r2SCAN+rVV10 run on SnH3CPO3 in P21/c, monoclinic finished: bulk modulus = 18 GPa
r2SCAN run on Ta3P (110) surface in P42/n, tetragonal finished: surface energy = 2.23 J/m2
r2SCAN run on NaTlBi4 (010) surface in Cmcm, orthorhombic finished: adsorption energy of H by r2SCAN = 0.56 eV
r2SCAN run on CuAlOSe in P4/nmm finished: calculated band gap = 0.11 eV
r2SCAN+U run on Ni17O4(AsO6)2(AsO4)4 in P2/m, monoclinic finished: density = 5.76 g/cm³, energy above competing phases = -7 meV/atom
r2SCAN run on PrGaO3 in Pnma, orthorhombic finished: bulk modulus = 183 GPa
the study of a defect (r2SCAN+rVV10, against HSE06's band edges) run on GaAl3Sb4 in P-43m, cubic, Cd substituting for Al finished: defect's formation energy in mid-gap, under the growth that favours it = 0.33 eV
r2SCAN run on CeRh2Au in P4/mmm, tetragonal finished: calculated band gap = 0.00 eV
r2SCAN+rVV10 run on Sc10Ge3Te3 in P-62m, hexagonal finished: surface energy of the lowest termination of the easiest face = 0.55 J/m², work function of the lowest termination of the easiest face = 3.46 eV
r2SCAN run on TiVMo2 in Fm-3m, (221) surface finished: surface energy = 2.71 J/m2
DD-RSH-CAM with spin-orbit coupling run on delta-GaSe in P63mc finished: calculated excess of the least direct gap over the band gap by DD-RSH-CAM = 0.10 eV
PBEsol run on La4Au in I4/m, tetragonal finished: mean energy of a set of vacancies = 1.25 eV
r2SCAN run on KTi4N5 in R-3m finished: shear modulus = 125 GPa, Young's modulus = 309 GPa
r2SCAN run on L12 LuAl3 in Pm-3m, cubic finished: energy of formation = -0.45 eV/atom
r2SCAN run on Zr4ZnO2 in Cmcm, (001) surface finished: surface energy = 1.56 J/m2
r2SCAN run on LiPdCu in P4mm, tetragonal finished: density = 7.78 g/cm³, energy above competing phases = 59 meV/atom, cohesive energy = 3.41 eV/atom, states at Fermi level = 0.23 per eV per atom
r2SCAN run on K3BiAs6Se12 in P-3, trigonal, neutral Se vacancy, Se-rich finished: defect formation energy = 1.25 eV
r2SCAN0 run on Sr24Hf5TiO36 in P-3, trigonal finished: calculated band gap = 6.02 eV
r2SCAN run on Hf2Ni2Pd (001) surface in P4/mbm, tetragonal (remark: on the Hf side of (001), nearest to Hf) finished: barrier to splitting adsorbed H2O in r2SCAN = 0.22 eV
r2SCAN run on Li5ICl4 (10-17) surface in R-3m, rhombohedral finished: ionization energy = 5.43 eV
r2SCAN+rVV10 run on C6ON4 (101) surface in P21/c, monoclinic finished: surface energy = 0.15 J/m2
r2SCAN run on MgZn4S5 (130) surface in I-4, tetragonal finished: surface energy = 0.69 J/m2
HSE06 run on pyrochlore Ca2Ta2O7 finished: calculated least direct gap = 3.80 eV
r2SCAN run on Y2Sc3Rh2 in C2/m, monoclinic (remark: the magnetic order is undecided) finished: largest atomic moment = 0.09 μB, magnetisation = 0.06 T, size of the spin polarisation at Fermi level = 25 %